{"formula": "tetragonal Rb2SnBr5Cl", "sg": "I4mm, no. 107", "xc": "r²SCAN+rVV10", "effective mass of electrons [m_e]": 0.37}
{"formula": "BaSn2BrF5", "sg": "P4/nmm", "xc": "r2SCAN meta-GGA", "effective mass of electrons [m_e]": 0.56}
{"formula": "2H-tungsten disulfide", "xc": "r²SCAN+rVV10", "effective mass of electrons [m_e]": 0.61}
{"formula": "CaZr2TeO8", "sg": "Cmmm", "xc": "r2SCAN meta-GGA", "effective mass of electrons [m_e]": 0.80}
{"formula": "La3ZnAlS7", "sg": "P63", "xc": "r2SCAN meta-GGA", "effective mass of electrons [m_e]": 1.20}
{"formula": "BaAgCdCl6", "sg": "C2", "xc": "r²SCAN+rVV10", "effective mass of electrons [m_e]": 15.00}
{"formula": "orthorhombic CsZnRhF6", "sg": "Imma, no. 74", "xc": "r2SCAN meta-GGA", "effective mass of electrons [m_e]": 2.70}
{"formula": "C10H8MnN14", "sg": "P-1", "xc": "r²SCAN+rVV10", "effective mass of electrons [m_e]": 15.00}
{"formula": "cubic perovskite potassium manganese chloride", "xc": "r²SCAN+U", "effective mass of electrons [m_e]": 0.93}
{"formula": "rhombohedral Rb3SnBr6", "sg": "R-3, no. 148", "xc": "r²SCAN+rVV10", "effective mass of electrons [m_e]": 2.40}
{"formula": "KHg(CN)2Cl·H2O", "sg": "Pnma", "xc": "r²SCAN+rVV10", "effective mass of electrons [m_e]": 0.75}
{"formula": "monoclinic K2U3TaO12", "sg": "C2/m, no. 12", "xc": "r²SCAN+U", "effective mass of electrons [m_e]": 39.00}